2H beta-CuCNS, Ta on the Cu site (Ta_Cu), on 1 of 8 sublattice sites
functional: r2SCAN
remark: doubtful: differences from other cells or methods may come from unequal k-meshes, smearings or other settings
largest spin moment on one atom: 0.521 μB

TaPd2Au (Fmmm)
functional: r2SCAN
bulk modulus: 222 GPa

trigonal Zr3RuAl3Ge2 (P31m)
functional: MS2
density of states within about 0.4 eV of the Fermi level: 0.520 states/eV per atom

orthorhombic HfCoSi (Pnma), W on the Hf site (W_Hf), W doping level: 25%
functional: r2SCAN
lattice constant a: 6.259 Å
lattice constant b: 3.727 Å
lattice constant c: 7.031 Å
mean distance from the doped site to its 16 nearest neighbours: 2.898 Å
change in volume per atom: -3.844 %